DFT results

* MgIn2GeN4 (space group Pmn21): r2SCAN meta-GGA elastic shear modulus 71 GPa, tensile modulus 184 GPa